compound; space group; functional; energy difference ΔE with respect to the C2/m arrangement having 25% dissimilar-atom pairs [meV atom⁻¹]
TiGeO4; I-4m2; RPA@r2SCAN; 9.283